First-principles data

α-germanium selenide [#62], Ag_Ge center
functional: hybrid DFT (HSE06)
distance from the Ag atom to its nearest neighbour, Se (charge 0): 2.73 Å
displacement of the Ag atom from the lattice site (charge 0): 0.71 Å
distance from the Ag atom to its nearest neighbour, Se (charge -1): 2.75 Å
displacement of the Ag atom from the lattice site (charge -1): 0.71 Å

α-bismuth selenide, Ag_i center
functional: hybrid DFT (HSE06)
distance from the Ag atom to its nearest neighbour, Se (charge +1): 2.81 Å